When La3NOS2 (1 0 0) (space group C2/m, No. 12) (7.8 Å film) is calculated with HISS+SOC, the computed min. direct gap is 2.278 eV.